ZrSiO$_4$ (zirconium silicate) (I4$_1$/amd), P atom occupying a Si lattice site next to a missing Zr atom, charge -3, C2v symmetry, local vibrational mode: the 2nd highest of 2 by r²SCAN (remark: may lie within the host's longitudinal optical band) -> mode kinetic energy fraction on O at 1.50 Å from the defect P atom (higher value of 2 such neighbors) 0.31, fraction of the mode's kinetic energy on an O atom 1.50 Å from the defect's P (smaller fraction of 2 such atoms) 0.31, proportion of the vibrational mode's kinetic energy localised on the phosphorus of the defect 0.20, vibration angle of the defect's P atom with respect to the c-axis 0 deg
C (Fd-3m), B on C's site next to interstitial H, charge 0, C1 but nearly Cs symmetry, local vibrational mode: the 2nd highest of 3 by r²SCAN -> proportion of the vibrational mode's kinetic energy localised on the hydrogen of the defect 0.83, squared amplitude of the normalized mass-weighted eigenvector on a C atom 1.13 Å from the defect H 0.10, proportion of the vibrational mode's kinetic energy localised on the boron of the defect 0.06, angular deviation from ⟨111⟩ of the motion of the hydrogen atom in the defect 8 deg
alpha-quartz silica, B atom occupying a Si lattice site next to a S atom occupying an O lattice site, charge -1, C1 symmetry, local vibrational mode: the 2nd highest of 2, in a phonon gap by r²SCAN (remark: may lie within the host's longitudinal optical band) -> proportion of the vibrational mode's kinetic energy localised on the boron of the defect 0.53, mode kinetic energy fraction on the larger contributor of 2 nearby Si atoms 0.16, squared amplitude of the normalized mass-weighted eigenvector on a nearby Si atom (smaller value of 2 such atoms) 0.09, mode kinetic energy fraction on O at 1.44 Å from the defect B atom (higher value of 2 such neighbors) 0.04, fraction of the mode's kinetic energy on an O atom 1.44 Å from the defect's B (smaller fraction of 2 such atoms) 0.04, vibration angle of the defect's B atom with respect to the c-axis 73 deg
4H-silicon carbide, Si self-interstitial, 4H polytype, charge -2, C1 symmetry, local vibrational mode: the 2nd highest of 4 found about its light atoms, mostly of atoms other than the defect's Si by r²SCAN (remark: further local modes may be missing; may lie within the host's longitudinal optical band) -> fractional contribution to the mode kinetic energy from a C atom in the neighbourhood of the defect 0.32, squared amplitude of the normalized mass-weighted eigenvector on a C atom 1.89 Å from the defect Si 0.14, squared amplitude of the normalized mass-weighted eigenvector on a C atom 1.82 Å from the defect Si 0.13, fractional contribution to the mode kinetic energy from one Si neighbor 2.03 Å from the defect's Si 0.08, proportion of the vibrational mode's kinetic energy localised on the silicon of the defect 0.05
alpha-aluminum oxide, C atom occupying an O lattice site next to H in an interstitial position, charge +1, C1 symmetry, local vibrational mode: the 2nd highest of 3, a bend or wag of H across its bond to C by r²SCAN -> proportion of the vibrational mode's kinetic energy localised on the hydrogen of the defect 0.93, normalized kinetic energy distribution (KED) weight in the mode for a neighboring Al atom 1.89 Å away from the defect's H 0.02, normalized kinetic energy distribution (KED) weight in the mode for a neighboring Al atom 1.90 Å away from the defect's H 0.02, vibration angle of the defect's H atom with respect to the c-axis 57 deg
Si (silicon), substitutional N next to F in an interstitial position, charge 0, C1 but nearly Cs symmetry, local vibrational mode: the 3rd highest of 3 by r²SCAN -> proportion of the vibrational mode's kinetic energy localised on the nitrogen of the defect 0.78, squared amplitude of the normalized mass-weighted eigenvector on a Si atom 1.84 Å from the defect N 0.11, squared amplitude of the normalized mass-weighted eigenvector on a Si atom 1.83 Å from the defect N 0.05, squared amplitude of the normalized mass-weighted eigenvector on a Si atom 1.82 Å from the defect N 0.04, angular deviation from ⟨111⟩ of the motion of the nitrogen atom in the defect 22 deg
wurtzite GaN (P63mc), interstitial H next to interstitial N, charge +1, C1 symmetry, local vibrational mode: the 4th highest of 7, a bend or wag of H across its bond to N by r²SCAN -> proportion of the vibrational mode's kinetic energy localised on the hydrogen of the defect 0.95, proportion of the vibrational mode's kinetic energy localised on the nitrogen of the defect 0.04, vibration angle of the defect's H atom with respect to the c-axis 35 deg
cubic boron arsenide, H in an interstitial position next to H in an interstitial position, charge 0, C3v symmetry, local vibrational mode: the 4th highest of 6, 2-fold degenerate by r²SCAN (remark: the cell may be too small; may lie within the host's longitudinal optical band) -> kinetic energy distribution (KED) fraction of the mode for the defect H nearest As 0.26, squared amplitude of the normalized mass-weighted eigenvector on a B atom 1.18 Å from the defect H 0.25, squared amplitude of the normalised mass-weighted eigenvector on a nearby B atom (highest value among 3 such atoms) 0.10, mode kinetic energy fraction on the 2nd-largest contributor of 3 nearby B atoms 0.10, modal KE fraction (nearby B, 3rd highest value of 3) 0.10
β-silicon nitride (P6$_3$/m), B atom occupying a Si lattice site next to a P atom occupying a Si lattice site, charge 0, C1 symmetry, local vibrational mode: the 5th highest of 6, in a phonon gap by r²SCAN (remark: may lie within the host's longitudinal optical band) -> proportion of the vibrational mode's kinetic energy localised on the boron of the defect 0.26, normalized kinetic energy distribution (KED) weight in the mode for a neighboring N atom 1.64 Å away from the defect's P 0.12, proportion of the vibrational mode's kinetic energy localised on the phosphorus of the defect 0.07, normalized kinetic energy distribution (KED) weight in the mode for a neighboring N atom 1.58 Å away from the defect's B 0.04, fractional contribution to the mode kinetic energy from a Si atom in the neighbourhood of the defect 0.03, normalized kinetic energy distribution (KED) weight in the mode for a neighboring N atom 1.56 Å away from the defect's B 0.02
zircon-type hafnium silicate, N atom occupying an O lattice site next to a P atom occupying a Si lattice site, charge -2, Cs symmetry, local vibrational mode: the 2nd highest of 3, in a phonon gap by r²SCAN -> mode kinetic energy fraction on O at 1.63 Å from the defect P atom (higher value of 2 such neighbors) 0.29, fraction of the mode's kinetic energy on an O atom 1.63 Å from the defect's P (smaller fraction of 2 such atoms) 0.29, proportion of the vibrational mode's kinetic energy localised on the phosphorus of the defect 0.26, vibration angle of the defect's P atom with respect to the c-axis 90 deg
monoclinic hafnia (P2$_1$/c), C atom occupying an O lattice site next to a Si atom occupying a Hf lattice site, charge +4, at a 3-fold site of O, C1 symmetry, local vibrational mode: the highest of 3, mainly a stretch of O-C by r²SCAN -> proportion of the vibrational mode's kinetic energy localised on the carbon of the defect 0.63, normalized kinetic energy distribution (KED) weight in the mode for a neighboring O atom 1.26 Å away from the defect's C 0.36
HfZrO4 (Pc), interstitial H next to interstitial O, polar orthorhombic phase, Hf and Zr in alternate (001) planes, charge +1, at a 3-fold site of O, C1 symmetry, local vibrational mode: the 2nd highest of 4, mainly a stretch of O-O by r²SCAN -> normalised kinetic energy distribution (KED) weight in the mode for a neighbouring O atom 1.45 Å away from the defect's O 0.53, proportion of the vibrational mode's kinetic energy localised on the oxygen of the defect 0.46
MgO (magnesium oxide), N atom occupying an O lattice site next to a Na atom occupying a Mg lattice site, charge +3, C1 symmetry, local vibrational mode: the 2nd highest of 3, an asymmetric O-N-O stretch by r²SCAN -> proportion of the vibrational mode's kinetic energy localised on the nitrogen of the defect 0.52, normalized kinetic energy distribution (KED) weight in the mode for a neighboring O atom 1.40 Å away from the defect's N 0.20, normalized kinetic energy distribution (KED) weight in the mode for a neighboring O atom 1.39 Å away from the defect's N 0.15, squared amplitude of the normalized mass-weighted eigenvector on a Mg atom 1.96 Å from the defect N 0.02, angular deviation from ⟨110⟩ of the motion of the nitrogen atom in the defect 9 deg
cubic Y2O3 (Ia-3), Si on Y's site, charge -1, C1 symmetry, local vibrational mode: the 2nd highest of 3, mainly a stretch of O-Si by r²SCAN -> mode kinetic energy fraction on O at 1.70 Å from the defect Si atom (higher value of 2 such neighbors) 0.46, proportion of the vibrational mode's kinetic energy localised on the silicon of the defect 0.37, fraction of the mode's kinetic energy on an O atom 1.70 Å from the defect's Si (smaller fraction of 2 such atoms) 0.10, angular deviation from ⟨110⟩ of the motion of the silicon atom in the defect 11 deg
monoclinic gallium(III) oxide, C atom occupying an O lattice site next to H in an interstitial position, charge +1, at a 3-fold site of O, C1 symmetry, local vibrational mode: the 2nd highest of 4, a bend or wag of H across its bond to O by r²SCAN -> proportion of the vibrational mode's kinetic energy localised on the hydrogen of the defect 0.96, normalized kinetic energy distribution (KED) weight in the mode for a neighboring O atom 1.04 Å away from the defect's H 0.03
Ge (germanium), substitutional C next to H in an interstitial position, at the measured lattice, charge -1, C3v symmetry, local vibrational mode: the 3rd highest of 4, 2-fold degenerate by r²SCAN -> proportion of the vibrational mode's kinetic energy localised on the carbon of the defect 0.89, proportion of the vibrational mode's kinetic energy localised on the hydrogen of the defect 0.03, maximum kinetic energy distribution (KED) fraction among the 3 germanium atoms 2.06 Å from the defect's carbon 0.03, fraction of the mode's kinetic energy on a Ge atom 2.06 Å from the defect's C atom (2nd largest fraction among 3 such atoms) 0.03, squared amplitude of the normalised mass-weighted eigenvector on a Ge atom 2.06 Å from the defect C, 3rd largest of 3 such values 0.03